Q: What does r2SCAN meta-GGA give for SrBaCu2As2 [P-3m1]?
A: The length of lattice vector a is 4.290 Å, the c is 8.910 Å, the mass density is 5.869 g cm⁻³ and the ⟨d_NN⟩ is 2.761 Å.

Q: What does HISS+SOC give for Y3Cu2Ag [P4/mmm] (on the lattice of Y3Au2Ag)?
A: The calculated E_g is 0.00 eV.

Q: What does r2SCAN meta-GGA give for K2HgSiSe4 [I-42m] (-1.2% uniaxial strain along [001])?
A: The average strain perpendicular to the loading direction is 0.218 %.

Q: What does HISS give for rhombohedral MgHg₃ZnTe₅ [R3m] (at 3 GPa)?
A: The calculated lowest direct band-gap energy E_dir is 1.097 eV.